Computed values

K₃AgZn₂Se₄ (potassium silver zinc selenide) (No. 8)
functional: HSE06
computed smallest direct gap: 2.355 eV